First-principles data

Compound	Symmetry	Theory	Refractive index at long wavelengths	Electronic permittivity	Refractive index at 589 nm	Birefringence at long wavelengths	Birefringence at 589 nm	Abbe number	lab value
orthorhombic Fe1 Na1 O4 P1	Pnma	r2SCAN+U shifted to the HSE06 gap	1.68	2.83	1.70	0.009	0.010	48	refractive index = 1.695 (maricite, at 589 nm)